First-principles data

Formula & Space group & System & Functional & Calculated direct gap E$_g$,dir [eV] \\
\hline
C3Si & P3m1 & +2.4% shear strain between [0001] and [1-100] & DFT (PBE) & 3.465 \\